Computed values

tetragonal ordered Mg0.875Cd0.0625Zn0.0625O (space group P4/mmm) | r2SCANh (remark: without LO-TO splitting) | highest zone-center phonon 660 cm-1
orthorhombic Pb3CdTm2 (space group Cmmm), gap: HSE06 | Meep, on r2SCAN | mask's difference in best focus between two pitches 15.1 nm | contrast of the mask's dense lines 92.3 %
monoclinic In2Pd2La (space group P2_1/m) | r2SCAN meta-GGA | plasma energy in r2SCAN 3.82 eV | resistivity at 300 K of a square wire 8 nm wide in r2SCAN 50.8 μΩ cm | phonon-limited resistivity at 77 K by Ziman's formula in r2SCAN 11.04 μΩ cm | Drude lifetime of the electrons at 300 K in r2SCAN 6.9 fs | rise of the phonon-limited resistivity with temperature at 300 K in r2SCAN 0.340 % per K | ratio of the highest to the lowest resistivity by direction in r2SCAN 2.22
tetragonal PdHf2 (space group I4/mmm) | r2SCAN+rVV10 | density 13.47 g/cm³ | energy above competing phases -48 meV/atom | cohesive energy 6.46 eV/atom | states at Fermi level 0.56 per eV per atom
rhombohedral AuIrTh2 (space group R-3m) | Eliashberg theory (on r2SCAN's linear response, with PBEsol's spin-orbit correction) | Sommerfeld coefficient γ in r2SCAN, with any correction for spin-orbit coupling 12.10 mJ/(mol K²) | superconducting temperature by anisotropic Eliashberg theory in r2SCAN, with any correction for spin-orbit coupling 1.0 K | electron-phonon coupling λ 0.60 | superconducting temperature by isotropic Eliashberg theory 0.9 K | London penetration depth without defects in r2SCAN, with any correction for spin-orbit coupling 85 nm | coherence length without defects in r2SCAN, with any correction for spin-orbit coupling 309 nm
tetragonal InMg2LiTe4 (space group I-42m) | perturbation theory (r2SCAN) | electronic permittivity, as AMSET was given it 5.7
hexagonal BeNaAs (space group P6_3/mmc), temperature: 900, bands: hse06, carriers: holes, doping: 19 | strained cells' stresses (r2SCAN+rVV10) | longitudinal modulus, as AMSET was given it 101 GPa
orthorhombic ordered CdTe0.75Se0.25 (space group Pmm2) | r2SCAN meta-GGA | shear modulus 14 GPa | Young's modulus 39 GPa